Computed values

HSE06 with spin-orbit coupling predicts that CuPt-ordered GaAlAs2 (R3m) has a share of the conduction edge's spins on one axis in HSE06 of 50 %, a spin splitting at the conduction edge in HSE06 of 0.000 meV, a band gap with spin-orbit coupling in HSE06 of 1.67 eV, a spin splitting at the valence edge in HSE06 of 0.000 meV, a split-off energy of the valence edge in HSE06 of 0.344 eV and a linear coefficient of the valence edge's spin splitting in HSE06 of 0.0049 eV Å.
r2SCAN+U predicts that Mg11V6O26 (P-1) has a magnetic moment of 0.00 μB/atom.
the bands' velocities (r2SCAN, with PBEsol's spin-orbit correction) predicts that orthorhombic Ta4GaC2 (No. 63) has a plasma energy in r2SCAN, with any correction for spin-orbit coupling of 3.04 eV.
HSEsol predicts that orthorhombic Ba3Al2Sb4 (No. 62) has a computed least direct gap of 1.13 eV, a computed band gap with spin-orbit coupling of 0.82 eV, a density of 5.20 g/cm³ and an energy above competing phases of 2 meV/atom.
r2SCAN predicts that orthorhombic ordered Ga0.5Al0.5N (No. 26) has a formation energy of -1.14 eV/atom.
r2SCAN gives the (130) surface of Ca2Ni7P4 (Pmn21) (no spin) a work function of 4.04 eV.
HSE06+D3 predicts that monoclinic ThTe3 (No. 11) (temperature: 300) has a lattice thermal conductivity along c at 300 K by the Boltzmann equation in HSE06 of 0.95 W/(m K).
r2SCAN+rVV10 predicts that monoclinic ordered YTe0.2Se0.8 (No. 12) has a spin polarisation of the current, negative for the minority spin of 0.00 %, a root-mean-square Fermi velocity of 6.04 10⁵ m/s, a lowest plasma frequency of any direction of 3.75 eV, a resistivity times mean free path of 16.6 10⁻¹⁶ Ω m², a resistivity times mean free path, along the best axis of 14.9 10⁻¹⁶ Ω m² and a resistivity times mean free path, along the worst axis of 21.0 10⁻¹⁶ Ω m².
r2SCAN predicts that tetragonal ZnBeSe2 (No. 122) has a lattice thermal conductivity along a at 300 K by the Boltzmann equation in r2SCAN of 17.78 W/(m K), a lattice thermal conductivity along b at 300 K by the Boltzmann equation in r2SCAN of 17.78 W/(m K), a lattice thermal conductivity along c at 300 K by the Boltzmann equation in r2SCAN of 18.13 W/(m K), a free path beyond which half of the heat is carried at 300 K by the Boltzmann equation in r2SCAN of 171.1 nm, a mean lattice thermal conductivity with one isotope of each element at 300 K by the Boltzmann equation in r2SCAN of 19.16 W/(m K) and a share of the heat-carrying phonons' scattering that is by four-phonon collisions at 300 K by the Boltzmann equation in r2SCAN of 7.5 %.
r2SCAN gives triclinic NiAlO3 (No. 2) a shear modulus of 125 GPa and a Young's modulus of 317 GPa.
strained cells' stresses (r2SCAN+rVV10) predicts that Cd5Te4S (R3m) has a longitudinal modulus, as AMSET was given it of 63 GPa.
AMSET without the carriers' screening of phonons (r2SCAN's bands fitted to HSE06's, with spin-orbit coupling) predicts that Cs2GeSe3 (C2/m) has a share of polar phonons in the pure crystal's scattering of electrons at 900 K of 99 %, a ratio of the best axis's peak power factor with electrons at 900 K by AMSET to the worst axis's at that doping of 4.6, a peak power factor with electrons at 900 K by AMSET along the best axis of 0.7 μW/(cm K²), a conductivity with 10¹⁹ electrons per cm³ at 900 K by AMSET of 0.00 S/cm and a mobility with 10¹⁹ electrons per cm³ at 900 K by AMSET of 0.0 cm²/(V s).
r2SCAN predicts that the orthorhombic ThMnCo4(110) surface (No. 65) has a surface energy of 1.80 J/m2.
r2SCAN predicts that Sc2AsSe (Imma) (spin-orbit: if heavy) has a logarithmic mean energy of the phonons that couple of 21.2 meV and a product of λ and the phonons' mean square energy in r2SCAN, with any correction for spin-orbit coupling of 153 meV².
r2SCANh predicts that tetragonal MgCdSi2P4 (No. 82) has a computed least direct gap of 2.19 eV, a computed band gap with spin-orbit coupling of 2.18 eV, a density of 3.14 g/cm³ and an energy above competing phases of -2 meV/atom.
HSE06, with r2SCAN's spin-orbit correction predicts that monoclinic Ba2Zr3S8 (No. 12) has a computed band gap in the photodiode of 2.39 eV.
derived from AMSET without the carriers' screening of phonons (r2SCAN's bands fitted to HSE06's, with spin-orbit coupling), and from the phonons' Boltzmann equation (r2SCAN) gives orthorhombic BaCaSn (No. 62) a peak figure of merit with holes at 900 K for the lattice scaled from 300 K of 0.77.
r2SCAN predicts that cubic YTaRu2 (No. 225) has a density of 11.36 g/cm³, an energy above competing phases of 88 meV/atom, a cohesive energy of 6.52 eV/atom and a states at Fermi level of 0.14 per eV per atom.
r2SCAN+rVV10 predicts that monoclinic In5Bi2Te (No. 8) has a magnetic moment of 0.00 μB/atom.
r2SCAN gives orthorhombic Y4BSe3 (No. 65) a formation energy of -1.70 eV/atom.
HSE06 predicts that monoclinic Cd2Sb2AsCl (No. 15) has a computed least direct gap of 1.42 eV.
r2SCAN+rVV10 predicts that orthorhombic Hg2ZnS3 (No. 44) has a magnetic moment of 0.00 μB/atom.
Boltzmann equation in the hybrid HSE06, with Mn's mass set to 200.6 gives MnGa2S4 (I-4) (temperature: 300, mass of: Mn, mass: 200.6) a mean width of the phonons, as a share of their frequency, at 300 K by the Boltzmann equation in HSE06, with one element's mass changed of 0.92 %, a share of the lattice thermal conductivity that is tunnelling between modes at 300 K by the Boltzmann equation in HSE06, with one element's mass changed of 0.65 %, a share of the heat-carrying phonons' scattering that is by four-phonon collisions at 300 K by the Boltzmann equation in HSE06, with one element's mass changed of 10.2 % and a free path beyond which half of the heat is carried at 300 K by the Boltzmann equation in HSE06, with one element's mass changed of 151.3 nm.
HSE06 gives orthorhombic CaCd3O4 (No. 65) a computed least direct gap of 1.59 eV, a computed band gap with spin-orbit coupling of 1.58 eV, a density of 6.95 g/cm³ and an energy above competing phases of 3 meV/atom.